Computed values

When Ca2LaTaO6 (space group R-3) (+1.6% biaxial strain in the (0001) plane) is calculated with r2SCAN+rVV10, the volume is 14.6 Å3/atom.
We ran DFT-LDA on MgZn4Al2 (space group C2/m) (remark: doubtful) and found that its N(E) within ~0.2 eV of EF is 0.315 states/eV per atom.
We ran DFT (r2SCAN) on SnCd2ZnO4 (space group Imma) and found that its heat of formation is -1.11 eV/atom.
When Zn3AlO4 (space group I-42m) is calculated with DFT (r2SCAN), the volume is 11.8 Å3/atom.